Computed values

| Formula | Symmetry | System | Method | Remark | Result |
|---|---|---|---|---|---|
| orthorhombic Sr$_{2}$Pt$_{3}$NiAl$_{4}$ | C222 | strontium-site potassium, substitution level 1/6 | HSE | - | near-Fermi-level density of states (DOS, window half-width ≈ 0.4 eV) 0.383 states/eV per atom |
| hexagonal VNbCSn | P$\bar{6}$m2 | - | HSE | - | near-Fermi-level density of states (DOS, window half-width ≈ 0.4 eV) 0.472 states/eV per atom |
| Hf2PtSe4Te2 | - | neutral Te vacancy (next to 3 Hf) in a sheet, 27-atom cell | mTASK | doubtful | VBM depth below vacuum 5.10 eV |
| orthorhombic ordered Ge$_{0.5}$Sn$_{0.25}$Si$_{0.25}$O$_{2}$ | Imm2 | - | MACE-MPA-0 (machine-learned potential) | - | E$_{f}$ -1.98 eV/atom |
| (100) orthorhombic LiO$_{3}$ surface | Imm2 | 4.1-Å-thick slab | DFT-LDA | doubtful: it includes the strain energy of another functional's geometry | γ$_{surf}$ 0.48 J m-2 |
| MgCd2Zn3Te6 | Pmm2 | neutral Cd-on-Te antisite (site 3 of 6), 24-atom cell, from the pure elements | AM05 | doubtful: it includes the strain energy of another functional's geometry | formation energy 3.15 eV |
| orthorhombic ZrPd$_{2}$Cu | Pmmn | - | r²SCAN | - | near-Fermi-level density of states (DOS, window half-width ≈ 0.4 eV) 0.407 states/eV per atom |
| tetragonal Al$_{2}$Se$_{2}$Te | I4$_{1}$md | - | HSE | - | directionally averaged hole effective mass (harmonic mean) 1.531 m0 |
| rhombohedral MgPb$_{3}$S$_{2}$Se$_{2}$ | R3m | lead-site germanium (next to 6 S), substitution level 1/12 | HSE | - | theoretical largest E$_{g}$ near the Fermi energy 0.796 eV; theoretical energy separation between the highest filled and lowest empty states 0.796 eV |
| zinc-blende MnSe | F$\bar{4}$3m | - | SevenNet-l3i5 (machine-learned potential) | - | Hill-averaged shear modulus G$_{H}$ 5.41 GPa; Hill-averaged Young's modulus 15.72 GPa; elastic tensor component C$_{11}$ 60.76 GPa; elastic tensor component C$_{12}$ 53.89 GPa; elastic tensor component C$_{44}$ 7.33 GPa; isotropic Poisson ratio (VRH) 0.453 |
| (110) cubic K$_{2}$GeF$_{6}$ surface | - | 11.6-Å-thick slab | WC | - | VBM depth below vacuum 8.33 eV |
| monoclinic ordered TiV$_{2}$Mo$_{0.5}$W$_{0.5}$Si$_{2}$ | Cm | - | PET-OMAD-S (machine-learned potential) | - | E$_{f}$ -0.29 eV/atom |
| orthorhombic TaMo$_{3}$ | Immm | - | GGA-PBEsol | - | Debye temperature from elastic constants 407.2 K |
| tetragonal Ag$_{2}$CuSnTe$_{4}$ | I$\bar{4}$2m | - | BEEF-vdW | - | near-Fermi-level density of states (DOS, window half-width ≈ 0.2 eV) 0.465 states/eV per atom |
| Ta2NbGa2 | P4/mbm | (100) surface, 13.7 Å film | r2SCAN+SOC | - | theoretical band gap 0.00 eV |
| monoclinic CdZn$_{5}$Se$_{4}$Te$_{2}$ | Cm | zinc-site mercury (site 5 of 5), substitution level 1/15 | GGA-PBEsol | - | theoretical largest E$_{g}$ near the Fermi energy 0.503 eV; theoretical energy separation between the highest filled and lowest empty states 0.503 eV |